Simulation summary

Q: What does hybrid DFT (HSE06) give for orthorhombic HfPb [Cmcm]?
A: The formation energy is 0.07 eV/atom.

Q: What does hybrid DFT (HSE06) give for tetragonal InAu2Al [P4/mmm]?
A: The formation energy is -0.18 eV/atom.

Q: What does PET-OMat-S (machine-learned potential) give for tetragonal Pd4GeSi [P4/mmm]?
A: The formation energy is -0.54 eV/atom.

Task: estimate the DFT (LDA) result for rhombohedral indium sulphide (In2S3) [R-3m].
Answer: formation energy -0.69 eV/atom
Measurements on In2S3 (I41/amd) find a formation enthalpy of -85 kcal/mol (298 K).

Q: What does r2SCAN+D3(BJ)-ATM give for triclinic B6As3PSb2 [P1] (remark: doubtful: it includes the strain energy of another functional's geometry)?
A: The formation energy is 0.01 eV/atom.

Task: estimate the optB86b-vdW result for monoclinic antimony(V) selenide (Sb2Se5) [C2/c] (remark: doubtful: it includes the strain energy of another functional's geometry).
Answer: formation energy -0.01 eV/atom

Task: estimate the mBEEF result for tetragonal Ni3Cu [P4/mmm].
Answer: formation energy 0.03 eV/atom

Task: estimate the DFT (r2SCAN) result for RbBiIn2I6 [R3].
Answer: formation energy -0.88 eV/atom

Task: estimate the DFT (r2SCAN) result for tetragonal YRuSi [P4/nmm].
Answer: formation energy -0.90 eV/atom

Q: What does DFT (PBEsol) give for PbSnS3 [C2/m]?
A: The formation energy is -0.38 eV/atom.

Q: What does DFT (PBEsol) give for tetragonal Mg4AuTl [I422]?
A: The formation energy is -0.17 eV/atom.

Task: estimate the DFT (r2SCAN) result for tetragonal KAlTe2 [I4/mcm].
Answer: formation energy -0.96 eV/atom